Calculated properties

1. BaSr2Sn3O6 (space group C2), (001) biaxial strain, ε = -1.2%: DFT-r2SCAN longest distance from O to its first shell of neighbours 2.540 Å, strain normal to the (001) plane 0.674 %
2. LiTi3O4 (space group Cmmm), under 5 GPa: DFT-r2SCAN longest distance from O to its first shell of neighbours 2.141 Å, change in volume -2.271 %
3. calcium carbonate (space group Pnma), (001) biaxial strain, ε = +0.8%: DFT-r2SCAN longest distance from O to its first shell of neighbours 1.296 Å, strain normal to the (001) plane -1.245 %
4. layered Li2MnO3 (space group C2/m), -1.6% axial strain in the [010] direction: DFT (LDA) longest distance from O to its first shell of neighbours 2.118 Å, mean transverse strain 0.326 %